{"formula": "K2AgTaSe4", "sg": "Fddd", "xc": "HSEsol", "magnetization M [Bohr magnetons per atom]": 0.0}
{"formula": "Ba3Al2Ge3", "sg": "Cmcm", "xc": "r2SCAN", "magnetization M [Bohr magnetons per atom]": 0.0}